Simulation summary

According to r²SCAN-L, a (11-20)-oriented ScPdSi surface (P-6m2) (10.6 Å film) (remark: doubtful: the cells may differ in a second way, such as a distortion that only some of them made, so their differences needn't come from the stated change) has a work function Φ of 4.1 eV.
According to HSE06 hybrid DFT, a (010)-oriented RuIrCo₄ surface (Amm2) (5.2 Å film) has a magnetization M of 1.7 μB per atom.
At the r²SCAN+SOC level, palladium on the copper site (Pd_Cu) in CuHf₂Bi₃ (P-4m2) (1 in 4) (remark: doubtful: it includes the strain energy of another functional's geometry) shows an energy of substitution of -0.9 eV.
At the HSE06 hybrid DFT level, a (10-10) film of MgY3N (about 8 Å thick ({211} on the underlying cubic axes), with Sc for the outermost Y) (remark: doubtful: this k-mesh is coarse for a metal) shows a work function Φ of 3.0 eV.
According to N12, a (001) slab of indium tantalate (InTaO₄) (C2/m) (19.9 Å film) (remark: doubtful: it includes the strain energy of another functional's geometry) has an E_surf of 1.0 J/m².
At the DFT (PBEsol) level, Cs₂CaMgBi₂ (P-4m2) shows a me* of 0.11 mₑ.
At the PET-OMat-S (machine-learned potential) level, platinum on the rhodium site (Pt_Rh) in RhCo₇ (Fm-3m) (1 in 4) shows an energy of substitution of -0.4 eV.
According to r²SCAN+D3(BJ)-ATM, silver on the titanium site (Ag_Ti) (site 1 of 2) in h-barium titanate (1 in 6) (remark: doubtful: the cell's symmetry or starting geometry may have kept it from a lower structure) has an energy of substitution of 11.6 eV.
According to DFT-LDA, LaRuIrB₂ (I-4m2) has a calculated electronic band gap of 0.0 eV.
According to r²SCAN+rVV10, Chevrel-phase YMo₆Se₈ has a DOS within ~0.4 eV of EF of 0.315 states/eV per atom.
At the HSE06 hybrid DFT level, a (100)-oriented Fe₃Co surface (P4/nmm) (4.2 Å film) (remark: doubtful: it includes the strain energy of another functional's geometry) shows an E_surf of 2.4 J/m².
According to r2SCAN meta-GGA, scandium on the zirconium site (Sc_Zr) (site 1 of 2) in Hf₄Zr₃Ti (Pmn2₁) (1 in 12) has a unit-cell edge length a of 10.07 Å, a cell parameter along the b axis of 6.373 Å, a lattice parameter c of 5.529 Å, a doped-site bond distance d_avg, averaged over the 12 nearest neighbours of 3.159 Å and an atomic volume change ΔΩ/Ω0 of 0.014 %.